DFT results

am-SiO2 with 4.1 F per nm² of surface, ligand transfer F* + AlH(CH3)2 → H* + AlF(CH3)2, which hands H to a top Si atom (originally bonded to 3 O and 1 F), 1.45 nm² cell by HSE06-D3(BJ)//r²SCAN+rVV10 (remark: r2SCAN+rVV10 missed its lab check on barriers; a higher saddle may lie on the way; one patch of a glass that a learned potential made; the surface is metastable, as it has a lower form) -> energy barrier from the adsorbed state 0.40 eV, transition-state energy relative to the separated reactants -0.32 eV, reverse activation energy from the adsorbed products 0.45 eV, overall activation barrier including product desorption (maximum energy increase from any state to a subsequent one) 0.40 eV
Ge(111) surface with each topmost Ge atom bonded to one H atom, etch step (*Ge)SiH3 → *GeH + SiH2(g) (SiH2 leaving), 1.25 nm² cell by HSE06-D3(BJ)//r²SCAN+rVV10 (remark: r2SCAN+rVV10 missed its lab check on barriers; a lower path may exist; no saddle was found) -> Ea 3.17 eV
amorphous-phase InGaZnO4 with a clean, unfunctionalized surface, etch step *GaF + HF(g) → *GaF-F + H (on 1 O), where F is shared with In (HF splitting its H-F bond; once the site has reacted with 1 HF), at a site with one Ga that starts bonded to O at 1.87, O at 1.89, O at 1.90, O at 1.94 and F at 2.20 Å, 1.16 nm² cell by rev-vdW-DF2//r²SCAN+rVV10 (remark: not checked against measurements; a barrierless path may exist; a higher saddle may lie on the way; one patch of a glass that a learned potential made; the reference surface relaxed to a lower form; the saddle covers only a later part of the step) -> kinetic barrier from the starting point of the reaction pathway 0.14 eV, transition-state energy relative to the separated reactants -0.97 eV, overall forward barrier (maximum energy rise between any two states in reaction order) 0.15 eV
LiF surface with (100) orientation, ligand transfer F* + SnCl2 → Cl* + SnFCl, which hands Cl to a top Li atom (originally bonded to 5 F), 1.18 nm² cell by r²SCAN+rVV10 (remark: this method missed its lab check on barriers; no saddle was found; the product has a lower form) -> energy barrier from the adsorbed state 3.28 eV
clean NiO(100) slab, etch step CH2F2(g) → CH2F (on 1 Ni and 1 O) + F (on 1 Ni) (CH2F2 breaking its C-F bond), 1.38 nm² cell by rev-vdW-DF2//r²SCAN+rVV10 (remark: not checked against measurements; a lower path may exist; no Hubbard U) -> energy barrier from the adsorbed state 1.95 eV, transition-state energy relative to the separated reactants 1.65 eV, reverse activation barrier, Ea,rev 1.93 eV, largest cumulative energy rise between any state and a later one on the reaction pathway 1.95 eV
fluorinated bixbyite In2O3(111), with 3.4 F per nm², ligand transfer F* + Al(CH3)3 → CH3* + AlF(CH3)2, which hands CH3 to a top In atom (originally bonded to 3 O and 3 F; already with 2 CH3 in place of as many F; already 2.7 Å from its original site), 1.78 nm² cell by r²SCAN+rVV10 (remark: this method missed its lab check on barriers; a higher saddle may lie on the way; the reagent may bind far more strongly at the surface's O) -> energy barrier from the adsorbed state 0.92 eV
bare TiN(111), ending in Ti, etch step HF(g) → F (on 3 Ti) + H (on 3 Ti) (HF breaking its H-F bond), 0.93 nm² cell by rev-vdW-DF2//r²SCAN+rVV10 (remark: not checked against measurements; its electronic state is in doubt; r2SCAN+rVV10's magnetism here may be an artefact) -> energy barrier from the adsorbed state 0.00 eV, transition-state energy relative to the separated reactants -0.47 eV, reverse activation barrier, Ea,rev 3.15 eV
otherwise H-passivated Si(110) surface, reaction CH3* + H* → CH4(g) (recombinative desorption) at two top atoms that face each other across a trough (Si-CH3 and Ge-H), 1.25 nm² cell by r²SCAN+rVV10 (remark: this method missed its lab check on barriers) -> forward energy barrier from the beginning of the minimum-energy path 2.56 eV, reverse activation energy relative to the adsorbed products 0.92 eV